DFT results

We ran DFT (r2SCAN) on ThPaPt2 [P21/c, #14] and found that its ρ is 15.16 g/cm3, its energy above the convex hull of competing phases is 33 meV/atom, its atomisation energy per atom is 7.03 eV/atom and its N(EF) is 0.95 per eV per atom.
When Li5Pt2 [Cmmm, #65] is calculated with r2SCAN+rVV10, the ρ is 7.26 g/cm3, the energy above the convex hull of competing phases is 35 meV/atom, the atomisation energy per atom is 3.31 eV/atom and the N(EF) is 0.26 per eV per atom.